Simulation summary

HSE06 gives monoclinic CdTlGaSe2Te2 (C2, no. 5) (in the CdInGaSe2Te2 lattice) a calculated bandgap energy of 1.21 eV.

LDA gives monoclinic Ru2Rh (C2/c, no. 15) a calculated bandgap energy of 0.00 eV.

r²SCAN gives InGaS2 (Pmn21) a calculated bandgap energy of 1.71 eV.

HSE06+D3(BJ) predicts that monoclinic LuSbI6 (C2, no. 5) (-1% isotropic strain within the (001) plane) has a calculated bandgap energy of 2.90 eV.

HSE06 gives tetragonal La2NiCuC (P4/mmm, no. 123) (in the La2NiZnC lattice) a calculated bandgap energy of 0.00 eV.

GW (G0W0 from r2SCAN) gives monoclinic ZrSe2I2 (C2/m, no. 12) (-1% isotropic strain within the (001) plane) a calculated bandgap energy of 2.29 eV.

HSE12 gives orthorhombic Zr2TaRu6In3 (Cmmm, no. 65) a calculated bandgap energy of 0.00 eV.

HSE06 gives Hg4ZnSTe4 (Cm) a calculated bandgap energy of 0.22 eV.

PBE0 gives tetragonal barium zirconate (I4/mcm, no. 140) (+1.5% shear deformation between [110] and [001]) a calculated bandgap energy of 5.41 eV. When unstrained BaZrO3 (cubic perovskite, Pm-3m) is measured, the band gap is 5.3 eV.

HSE06 predicts that orthorhombic rubidium tetrafluoroaurate (Immm, no. 71) has a calculated bandgap energy of 4.39 eV.

PBEsol gives rhombohedral NaAuICl (R3m, no. 160) a calculated bandgap energy of 2.43 eV.

HSE06 predicts that rhombohedral ZnB2GeO6 (R-3, no. 148) has a calculated bandgap energy of 6.07 eV.

WC gives cubic CuCoP (F-43m, no. 216) a calculated bandgap energy of 0.00 eV.

PBEsol gives orthorhombic Ac4N2O2BrCl (C222, no. 21) a calculated bandgap energy of 0.92 eV.

DD-RSH-CAM gives monoclinic Rb2PbCd2Se4 (C2/m, no. 12) a calculated bandgap energy of 2.41 eV.

r2SCAN+D3(BJ)+SOC predicts that VWSe3Te (P3m1) has a calculated bandgap energy of 0.00 eV.

HISS gives FrLuSe2 (R-3m) a calculated bandgap energy of 2.97 eV.

r²SCAN gives monoclinic YLuSbTe (C2/m, no. 12) a calculated bandgap energy of 0.00 eV.

HISS predicts that tetragonal In4AlP4As (I-4m2, no. 119) (at 1 GPa) has a calculated bandgap energy of 2.09 eV.

HISS gives cubic V2NbFe (Fm-3m, no. 225) a calculated bandgap energy of 0.00 eV.

GLLB-SC gives orthorhombic alumina (Pnnm, no. 58) a calculated bandgap energy of 7.12 eV. Measurements on Al2O3 (α (sapphire), R-3c) find a band gap of 8.8 eV.

r2SCAN+D3(BJ) predicts that InSb3STe3Se2 (Cm) has a calculated bandgap energy of 0.72 eV.

B1WC gives ScGaAlN3 (Imm2) a calculated bandgap energy of 2.83 eV.

BEEF-vdW gives rhombohedral KFeO3 (R3, no. 146) a calculated bandgap energy of 0.89 eV.

TASK gives Ga2Al3P5 (R3m) (at 4 GPa) a calculated bandgap energy of 2.20 eV.

HSEsol+SOC gives monoclinic Sc6Sn2SiTe3 (C2/m, no. 12) (at 2 GPa) a calculated bandgap energy of 0.00 eV.

GW (G0W0 from r2SCAN) predicts that orthorhombic ordered Sr0.5Ca0.5Br2 (Cmmm, no. 65) (in the SrCaCl4 lattice) has a calculated bandgap energy of 7.55 eV.

r2SCAN+SOC predicts that tetragonal TaNbCo4Al6 (I4/mmm, no. 139) (+1% isotropic strain within the (100) plane) has a calculated bandgap energy of 0.00 eV.

SCAN predicts that InGaO3 (Cmc21) has a calculated bandgap energy of 2.14 eV. Experiment gives InGaO3 (β-Ga2O3 type, C2/m) a band gap of 3.3 eV (approximate).

LDA predicts that monoclinic SrPb5Te6 (C2/m, no. 12) (at 1.5 GPa) has a calculated bandgap energy of 0.97 eV.

HSEsol predicts that tetragonal MoMnFeAl (P4mm, no. 99) has a calculated bandgap energy of 0.00 eV.

HSE06 predicts that cubic Cs2RuZnC6N6 (Fm-3m, no. 225) has a calculated bandgap energy of 5.79 eV.